Computed values

When Ge9Sn2Si (Cm) (+1.5% uniaxial strain along [001], other dimensions held) is calculated with GFN1-xTB (tight binding), the strain energy Es is 1.973 meV per atom and the uniaxial stress (tension positive) is 1.644 GPa.

In the lab, WN (phase not stated) shows a Young's modulus of 390 GPa (single crystal). When WC-type WN is calculated with GGA-PBE, the D(E) averaged from about 0.2 eV below to about 0.2 eV above EF is 0.527 states/eV per atom, the average electron speed at the Fermi level is 6.931 10⁵ m/s, the modulus of rigidity (Hill average) is 163.7 GPa, the Young's modulus E in the Hill approximation is 429.3 GPa, the elastic constant C11 is 645.7 GPa and the elastic constant C12 is 193.0 GPa.

We ran GGA-PBEsol on RuSi (Pm-3m) (on the lattice of CoSi) (remark: without LO-TO splitting) and found that its maximum zone-center phonon frequency (no LO-TO splitting) is 376 cm-1.

We ran GGA-PBEsol on Mn2Fe2N (Cmmm) (-2.25% uniaxial strain along [001], other dimensions held) (remark: doubtful) and found that its D(E) averaged from about 0.2 eV below to about 0.2 eV above EF is 1.280 states/eV per atom and its strain energy Es is 4.111 meV per atom.

We ran LDA on MgGeO2 (P4mm) and found that its conduction-band effective mass is 0.53 m_0.

When ClF3 (Cmc21) is calculated with rev-vdW-DF2 (remark: doubtful), the lattice parameter a is 5.382 Å and the b is 7.304 Å.

When Ba2SnTiO6 (P4/mmm) (-1% biaxial strain in the (001) plane) is calculated with GGA-PBE (remark: doubtful), the hole conductivity effective mass (directional harmonic mean) is 1.335 m_0.

When Pb2NbSnO6 (P4/mmm) is calculated with GGA-PBE (remark: doubtful: the k-mesh, or the interpolation on it, may be too coarse), the D(E) averaged from about 0.2 eV below to about 0.2 eV above EF is 0.340 states/eV per atom.

We ran LDA on Ni3Sn2Bi2 (C2/m) (biaxial ε∥ = +1.5%, (001) plane) and found that its D(E) averaged from about 0.2 eV below to about 0.2 eV above EF is 0.465 states/eV per atom, its strain energy Es is 4.061 meV per atom and its direction-averaged in-plane stress σip (positive for tension) is 2.214 GPa.

We ran LDA on ScNbO4 (P-4m2) (at the lattice parameters of YNbO4) and found that its hole conductivity effective mass (directional harmonic mean) is 1.478 m_0.

When Sr2TiSnO6 (I4/m) is calculated with r2SCANh, the calculated E_gap is 4.67 eV.

We ran PET-OMat-S (machine-learned potential) on SiGe (R-3m) (+2% [11-20] uniaxial strain, lateral dimensions fixed) and found that its lowest optical phonon frequency at Γ (imaginary shown as negative) is 77.76 cm-1.